Simulation summary

PuCuHg (space group Imma) by r²SCAN → magnetic moment 0.00 μB per atom